crystal  space group  case  method  surface energy [J/m²]
hexagonal Zr5ZnSb3(10-11)  P63/mcm, hexagonal  top layer a half-occupied layer of Zn, then Zr  r²SCAN  1.58
LTO La2NiO4(010)  -  top layer O, then La  r2SCAN+U  1.12
rhombohedral SrZr4(AsO4)6(0001)  R-3, rhombohedral  top layer Zr, then 3 O and 3 O  r²SCAN  0.95
tetragonal La2GeS(100)  I41/amd, tetragonal  top layer La2GeS, then La2GeS  r2SCAN+rVV10  0.81
Rb4CdBr6  R-3c  (11-20) surface, ending in 2 Rb over 2 Br  r2SCAN+rVV10  0.22
alpha′-Ag3In(110)  -  top layer a half-occupied layer of Ag, then AgIn  r²SCAN  0.87
orthorhombic Ba5Ir2O10(110)  C2221, orthorhombic  top layer a half-occupied layer of Ba4O2, then O  r²SCAN  0.71
tetragonal W3Si4(101)  I4/mmm, tetragonal  top layer Si, then W, Si, W, Si and W  r²SCAN  2.84